DFT results

O2 as a molecular interstitial in an amorphous InGaZnO4 model obtained by cooling at 3 K ps⁻¹, at a void-edge site hosting molecular O2 (S = 1) at q = 0, neither O coordinated to a metal by HSE06 (relaxed in HSE06) (remark: a learned potential made the glass; not checked against measurements, and a related check on crystals missed; one site in one model; includes a lasting rearrangement of the glass) -> trap depth Ec − Et (2-/0) 0.28 eV, trap depth Ec − Et (-/0) 0.41 eV, trap depth Ec − Et (2-/-) 0.16 eV